Computed values

formula	space group	method	mass density [g/cm3]	ΔE vs. competing phases [meV/atom]	E_coh [eV per atom]	total DOS at the Fermi energy [per eV per atom]
Pd4V3Mo4N5	P-6m2	r²SCAN	9.42	15	5.46	0.46